Calculated properties

titanium(IV) fluoride (space group Pnma, no. 62); r2SCAN+rVV10; shear modulus μ 20.8 GPa; Young's modulus E 51.3 GPa; Poisson's ratio 0.24; ρ 3.07 g/cm3; K 21.8 GPa; universal anisotropy index A^U 6.3 [observed: density 2.798 g/cm³ (293.7 K)]
CaPt2AuO6 (space group Cmmm, no. 65); r²SCAN; shear modulus μ 53.3 GPa; Young's modulus E 146 GPa; Poisson's ratio 0.37; ρ 9.75 g/cm3; K 191 GPa; universal anisotropy index A^U 0.67
PtAg5 (space group Cm, no. 8); r²SCAN; shear modulus μ 34.6 GPa; Young's modulus E 95.0 GPa; Poisson's ratio 0.37; ρ 12.1 g/cm3; K 124 GPa; universal anisotropy index A^U 0.31
Ba5SnGe2 (space group I4/mcm); r²SCAN; shear modulus μ 16.3 GPa; Young's modulus E 40.4 GPa; Poisson's ratio 0.24; ρ 4.91 g/cm3; K 25.4 GPa; universal anisotropy index A^U 0.23